Computed values

According to HSE06 hybrid DFT, BaGdO3 (R-3c) has a calculated VBM–CBM gap of 0.00 eV.